[r2SCAN on HSE06 geometries] diamond cubic Si in Fd3̄m, substitutional yttrium impurity, charge 0, spin 1/2, about C1 symmetry, nucleus: Si with 4 Si at 2.36 to 2.37 Å, 3.07 Å from the atom with the most spin, mean of 2 alike (remark: sensitive to the k-mesh): net spin within the atom's Voronoi cell = 0.021 electrons